Calculated properties

[harmonic transition-state theory on rev-vdW-DF2] reaction Ru(acac)* + O* → Ru* + CH3C(O)2CHC(CH3)O* on Ru(10-11), acac: acetylacetonate (remark: this method missed its lab check on barriers; close to its periodic image, so may depend on the cell's size; the saddle is only one stage's, and another may be higher; the barrier may be too low, as DFT didn't follow the whole path; DFT didn't follow the whole path; the saddle is mainly another motion than the bond's breaking): log10 k_fwd (s⁻¹ per site, unit coverages) at 200 °C = -9.1, log10 k_fwd (s⁻¹ per site, unit coverages) at 300 °C = -5.3, log10 k_fwd (s⁻¹ per site, unit coverages) at 400 °C = -2.7